| Compound | Space group | Case | Functional | Plasma energy ħω_p calculated with r2SCAN, including any SOC shift [eV] |
|---|---|---|---|---|
| NiPt2Sn4 intermetallic | R-3m, rhombohedral | spin-orbit: if heavy | the bands' velocities (r2SCAN, with PBEsol's spin-orbit correction) | 5.87 |
| cobalt tin germanide Co3SnGe2 | P6/mmm, hexagonal | spin-orbit: if heavy | the bands' velocities (r2SCAN, with PBEsol's spin-orbit correction) | 5.04 |
| ScSiTe | P-3m1, trigonal | spin-orbit: if heavy | the bands' velocities (r2SCAN, with PBEsol's spin-orbit correction) | 2.97 |
| Mg8GeSb | P4mm, tetragonal | spin-orbit: if heavy | the bands' velocities (r2SCAN, with PBEsol's spin-orbit correction) | 4.41 |
| ordered Hf0.5Zr0.5Al3 | I4mm, tetragonal | spin-orbit: if heavy | the bands' velocities (r2SCAN, with PBEsol's spin-orbit correction) | 4.53 |
| Hf3C2N | I4/mmm, tetragonal | spin-orbit: if heavy | the bands' velocities (r2SCAN, with PBEsol's spin-orbit correction) | 5.70 |
| Sc7As5Te2 | R-3m, rhombohedral | spin-orbit: if heavy | the bands' velocities (r2SCAN, with PBEsol's spin-orbit correction) | 2.71 |
| potassium thallium scandium telluride KTlSc3Te6 | C2, monoclinic | spin-orbit: if heavy | the bands' velocities (r2SCAN, with PBEsol's spin-orbit correction) | 1.83 |
| CrB-type tantalum monoboride | - | spin-orbit: if heavy | the bands' velocities (r2SCAN, with PBEsol's spin-orbit correction) | 4.57 |
| HfAl2 intermetallic | Fd-3m, cubic | spin-orbit: if heavy | the bands' velocities (r2SCAN, with PBEsol's spin-orbit correction) | 1.73 |
| Sc2TaPt9 intermetallic | P4/mmm, tetragonal | - | the bands' velocities (r2SCAN, with PBEsol's spin-orbit correction) | 2.68 |
| yttrium bismuth telluride Y4Bi3Te3 | P4mm, tetragonal | spin-orbit: if heavy | the bands' velocities (r2SCAN, with PBEsol's spin-orbit correction) | 3.69 |
| KZn2Sb2 | I4/mmm | spin-orbit: if heavy | the bands' velocities (r2SCAN, with PBEsol's spin-orbit correction) | 4.07 |
| ordered NiSb0.5As0.5 | Pmmn, orthorhombic | spin-orbit: if heavy | the bands' velocities (r2SCAN, with PBEsol's spin-orbit correction) | 6.08 |
| Sc2RhIr intermetallic | P4/mmm, tetragonal | spin-orbit: if heavy | the bands' velocities (r2SCAN, with PBEsol's spin-orbit correction) | 3.67 |
| Sc4SbS3 | P63/mmc, hexagonal | - | the bands' velocities (r2SCAN, with PBEsol's spin-orbit correction) | 3.43 |
| V2WRe intermetallic | P42/mmc, tetragonal | - | the bands' velocities (r2SCAN, with PBEsol's spin-orbit correction) | 4.03 |
| lutetium zirconium nitride Lu2ZrN3 | I4/mmm, tetragonal | spin-orbit: if heavy | the bands' velocities (r2SCAN, with PBEsol's spin-orbit correction) | 5.52 |
| Ir3Zn2Al | P-3m1 | spin-orbit: if heavy | the bands' velocities (r2SCAN, with PBEsol's spin-orbit correction) | 6.34 |
| Ta2AlC MAX phase | - | spin-orbit: if heavy | the bands' velocities (r2SCAN, with PBEsol's spin-orbit correction) | 4.85 |
| Hf3BeBN2 | R3m, rhombohedral | spin-orbit: if heavy | the bands' velocities (r2SCAN, with PBEsol's spin-orbit correction) | 5.10 |
| HfAl3 | P4/mmm | - | the bands' velocities (r2SCAN, with PBEsol's spin-orbit correction) | 3.78 |
| lanthanum indium bismuth antimonide LaInBiSb | P21/m, monoclinic | spin-orbit: if heavy | the bands' velocities (r2SCAN, with PBEsol's spin-orbit correction) | 3.34 |
| sodium scandium indium telluride Na2ScIn3Te6 | R-3m, rhombohedral | - | the bands' velocities (r2SCAN, with PBEsol's spin-orbit correction) | 2.61 |
| rubidium zinc antimonide RbZn2Sb2 | I4/mmm, tetragonal | spin-orbit: if heavy | the bands' velocities (r2SCAN, with PBEsol's spin-orbit correction) | 3.90 |
| tantalum molybdenum nitride TaMoN | P4/nmm, tetragonal | - | the bands' velocities (r2SCAN, with PBEsol's spin-orbit correction) | 5.39 |
| platinum zinc telluride Pt3Zn2Te | I4/mmm, tetragonal | spin-orbit: if heavy | the bands' velocities (r2SCAN, with PBEsol's spin-orbit correction) | 3.05 |
| Sc5Sb4Se | I4/m, tetragonal | spin-orbit: if heavy | the bands' velocities (r2SCAN, with PBEsol's spin-orbit correction) | 3.14 |
| mitrofanovite Pt3Te4 | - | - | the bands' velocities (r2SCAN, with PBEsol's spin-orbit correction) | 3.78 |
| BiIn3Te4 | I4/mmm | - | the bands' velocities (r2SCAN, with PBEsol's spin-orbit correction) | 4.34 |
| Cs2Au3Zn3 intermetallic | R-3m, rhombohedral | spin-orbit: if heavy | the bands' velocities (r2SCAN, with PBEsol's spin-orbit correction) | 3.96 |
| Cs2Au5In8 intermetallic | P3m1, trigonal | spin-orbit: if heavy | the bands' velocities (r2SCAN, with PBEsol's spin-orbit correction) | 3.56 |